DFT results

When MnPdRhFe [I-4m2, no. 119] is calculated with PBEsol+SOC, the net spin moment is 0.04 Bohr magnetons per atom.
We ran M06-SX on SnIrCoMg [F-43m, no. 216] and found that its net spin moment is 0.38 Bohr magnetons per atom.
We ran rMS-RPBEl on FeN (iron mononitride) [I4/mmm, no. 139] and found that its net spin moment is 0.00 Bohr magnetons per atom.
When Co4Ag [I4/m, no. 87] (+3% (001) biaxial strain) is calculated with LDA, the net spin moment is 1.29 Bohr magnetons per atom.
When MoRb2Br5I [I4mm, no. 107] is calculated with PBEsol, the net spin moment is 0.22 Bohr magnetons per atom.
We ran r2SCAN on Tl12Mn [Im-3, no. 204] and found that its net spin moment is 0.33 Bohr magnetons per atom.
When SnMnNa2Se4 [I-4, no. 82] (uniaxially strained by +1.2% along [001]) is calculated with HSE06, the net spin moment is 0.00 Bohr magnetons per atom.
We ran PBEsol on fcc cobalt and found that its net spin moment is 1.64 Bohr magnetons per atom. Experimentally, it has a saturation moment per atom of 1.7 μB (fcc, bulk phase value).